| Compound | Method | θ$_D$ [K] | observed |
|---|---|---|---|
| hexagonal InN | HSE06 | 399 | Debye temperature = 660 K (calorimetric, fit over narrow temperature range, heat capacity Debye fit) |